Simulation summary

With r2SCAN+rVV10, we obtain for rhombohedral Y2SbS [R-3m] a position of the reflectivity dip of 570 nm and a reflectance R(λ_dip) of 27 %.

Calculations on monoclinic yttrium iron carbide Y7Fe4C9 [C2/m] with r2SCAN yield a G of 63.5 GPa, a Young modulus of 161 GPa, a transverse contraction ratio of 0.27, a mass density of 5.31 g/cc, a bulk modulus (K) of 116 GPa and a universal anisotropy index A^U of 1.3.

With r2SCAN, we obtain for rhombohedral Zr2Fe2Co15 intermetallic [R-3m] a Zr magnetic moment of -0.49 Bohr magnetons and a Fe magnetic moment of 2.91 Bohr magnetons.

Calculations on tetragonal strontium manganese iridium silicide SrMnIrSi2 [I-4m2] with r2SCAN yield a second-order elastic constant C11 of 176 GPa, a second-order elastic constant C12 of 28.9 GPa, a second-order elastic constant C13 of 58.2 GPa, a second-order elastic constant C33 of 130 GPa, a second-order elastic constant C44 of 88.9 GPa and a second-order elastic constant C66 of 75.2 GPa.